Formula; Space group; Functional; Result
Ni4Zn5Ga; C2/m; r²SCAN; "shortest Ni–Ga distance 2.39 Å; shortest Ni–Zn distance 2.43 Å"
monoclinic Hf4Se5S; #12; r²SCAN; "plasma frequency 2.73 eV; root-mean-square Fermi velocity 5.44 ×10⁵ m/s; ρλ 38.2 ×10⁻¹⁶ Ω m²; ωp,min 0.99 eV; largest principal plasma frequency 3.99 eV; resistivity scaling figure of merit ρλ for the best axis 19.1 ×10⁻¹⁶ Ω m²"
monoclinic Zn2MnTa2O8 (zinc manganese tantalum oxide); #15; HSE06; calculated Eg 4.21 eV
hexagonal Ba3(BO3)P; #194; r²SCAN; "ratio of bulk modulus to shear modulus 1.65; compressional wave velocity 4.38 km/s; shear wave velocity 2.54 km/s; mean sound velocity vm 2.82 km/s; θ_Debye 297 K; lower limit of lattice thermal conductivity 0.66 W/mK"
tetragonal ScIr4Ge2 (scandium iridium germanide); #136; r²SCAN; "real permittivity ε′ at 633 nm 6.2; imaginary part of the dielectric constant at a wavelength of 633 nm 28"
triclinic C13H22B2N2Zn; #2; r²SCAN+rVV10 shifted to the HSE06 gap; "photon energy at which the direct absorption coefficient reaches 1 μm⁻¹ 5.12 eV; calculated absorption onset relative to the band gap 0.08 eV; photon energy at which the direct absorption coefficient reaches 10 μm⁻¹ 5.25 eV; α_direct at λ = 589 nm 0.00 per μm; ideal solar conversion efficiency of a 0.5 micron thick PV cell without phonon-assisted absorption 0.0 %"
tetragonal Ni3P (nickel phosphide); #82; r²SCAN; "avg. Bader vol. (Ni) 10.2 Å³; avg. Bader vol. (P) 12.0 Å³"
rhombohedral BaYSe2 (barium yttrium selenide); #160; r²SCAN+rVV10; "number of electrons in occupied 5p states per Ba atom 6.0; Ba 5p-band center vs. EF (occupied states) -14.57 eV; number of electrons in occupied 4d states per Y atom 2.0; number of electrons in occupied 4p states per Se atom 5.0; Se 4p-band center vs. EF (occupied states) -4.32 eV"
Ca3Cd2In; Cmmm; r²SCAN; "reflectance at 450 nm 58 %; reflectance at 550 nm 54 %; reflectance at 633 nm 50 %; reflectance at 650 nm 49 %"
rhombohedral Mg2CuZn3 intermetallic; #166; r²SCAN; "plasma frequency 6.53 eV; root-mean-square Fermi velocity 10.4 ×10⁵ m/s; ρλ 12.6 ×10⁻¹⁶ Ω m²; ωp,min 6.40 eV; largest principal plasma frequency 6.60 eV; resistivity scaling figure of merit ρλ for the best axis 12.4 ×10⁻¹⁶ Ω m²"
hexagonal La(CO3)F; #189; r²SCAN; "avg. Bader vol. (La) 17.3 Å³; avg. Bader vol. (C) 3.1 Å³; avg. Bader vol. (O) 13.8 Å³; avg. Bader vol. (F) 12.7 Å³"
RaV2F6; P-31m; r²SCAN+U; "electron effective mass for density of states calculations 0.53 mₑ; effective conduction band density of states (300 K) 9.6e+18 cm⁻³; energy of the next same-spin conduction band above the lowest conduction band 1.90 eV; VB1–VB2 splitting in the spin channel of the VBM 0.00 eV"